Computed values

(111)-oriented Sc2Ir6B surface (Fm-3m, no. 225) by DFT-PBEsol → vacuum work function 5.21 eV
Cu10In7 (C2/m), (010) surface by DFT-r2SCAN → vacuum work function 4.39 eV